Calculated properties

| Compound | Space group | Functional | Result |
|---|---|---|---|
| Mn3Ta2Se8 | Pbam, no. 55 | DFT (r2SCAN) | ΔEf -0.82 eV per atom |
| BaNiCo2F8 | P-1, no. 2 | r2SCAN+U | mean local plus induced spin moment per Ni atom 2 μB; mean local plus induced spin moment per Co atom 3 μB |
| Ba2(TeO2)(TeO3) | Pm | DFT (r2SCAN) | atomic volume 20.7 Å3/atom |
| Mg5Ag4 | P6_3/mcm, no. 193 | DFT (r2SCAN) | per-atom electron population of the occupied Ag(4d) states 9.9; band center ε_4d − EF of occupied Ag states -5.38 eV |